DFT results

ωB97X-D3(BJ) run on reactant complex of the gas-phase ligand exchange Ir(MeCp)(chd) + AlH3 → IrH(chd) + AlH2(MeCp), singlet; chd: 1,3-cyclohexadiene finished: Al-C bond distance (bond that forms during the reaction) = 2.84 Å, Mayer bond order of the Al–C bond formed in the reaction = 0.15
ωB97X-D3(BJ) run on vapor-phase ligand metathesis of AlF3 with Zn(C2H5)2 giving Al(C2H5)F2 and Zn(C2H5)F finished: Al-C bond length in the first product (bond formed by the reaction) = 1.93 Å, Mayer bond index for the Al-C bond formed in the first product = 1.09, Hirshfeld charge q(Al) in the first product = 0.72 e, r_Zn–F (new bond in product 2) = 1.76 Å, Mayer bond order of the second product's new zinc–fluorine bond = 0.79, charge on the zinc centre in the second product by Hirshfeld partitioning = 0.56 e
ωB97X-D3(BJ) run on intermediate minimum on the potential energy surface for the gas-phase ligand exchange In(CH3)3 + AlH3 → InH(CH3)2 + AlH2(CH3), singlet, with both the old and the new bonds finished: Al-C bond distance (bond that forms during the reaction) = 2.07 Å, Mayer bond order of the Al–C bond formed in the reaction = 0.77
ωB97X-D3(BJ) run on transition state of the gas-phase reaction Al(CH3CH(CH3)O)(CH3)2 + cyclo[NHSiH2NHSiH2] → Al(NHSiH2NHSiH2CH3)(CH3CH(CH3)O)(CH3), singlet path; second reactant: a molecular model of a silazane ring of two Si; surface modeled: silicon nitride finished: breaking aluminum–carbon bond distance = 2.09 Å, breaking-bond Al-C MBO = 0.65, breaking silicon–nitrogen bond distance = 1.94 Å, breaking-bond Si-N MBO = 0.67, incipient Al–N bond distance = 1.91 Å, Mayer bond order of the incipient Al···N bond = 0.67
ωB97X-D3(BJ) run on product complex of the gas-phase ligand exchange Pt(MeCp)(CH3)3 + AlI3 → Pt(MeCp)(CH3)2I + Al(CH3)I2, singlet finished: Al-C bond distance (bond that forms during the reaction) = 1.94 Å, Mayer bond order of the Al–C bond formed in the reaction = 1.15
ωB97X-D3(BJ) run on the gas-phase reaction Al(CH3)3 + Si(NH2)(OSiH3)3 → Al(NHSi(OSiH3)3)(CH3)2 + CH4, second reactant: a molecular model of an amino group on oxide; surface modeled: silicon oxynitride finished: length of the reacting Al–C bond in the first reactant = 1.96 Å, Mayer bond order of the reacting Al-C bond in the first reactant = 1.05, q(Al) (Hirshfeld, reactant 1) = 0.59 e, H–N bond length (reacting bond, second reactant) = 1.01 Å, Mayer bond order in reactant 2 of the H–N bond involved in the reaction = 0.93
ωB97X-D3(BJ) run on gaseous AlMe3(py), name: trimethyl(pyridine)aluminium finished: center-to-ligand Al-C separation = 1.979 Å, aluminum–nitrogen distance = 2.062 Å, C–Al–C angle = 116 °, narrowest C–Al–N angle = 100 °, largest carbon–aluminum–nitrogen bond angle = 102 °
ωB97X-D3(BJ) run on transition state of the gas-phase ligand exchange Ru(EtCp)2 + Al(CH3)3 → Ru(EtCp)(CH3) + Al(EtCp)(CH3)2, singlet path, step 2 of 2 finished: Al-C bond distance (bond that forms during the reaction) = 2.31 Å, Mayer bond order of the Al–C bond formed in the reaction = 0.90